| Crystal | Case | Theory | Remark | Mean segregation energy E_seg per antisite atom referenced to a substitutional site in bulk NiSi (negative = favorable) [eV] |
|---|---|---|---|---|
| Ni substituting for Si at the asymmetric 104° grain boundary (2 -3 5)/(-1 0 -1) in MnP-type NiSi | lowest arrangement found, 6.33 antisite atoms per nm² | r2SCAN | not checked against measurements; may depend on the cell's size | -1.32 |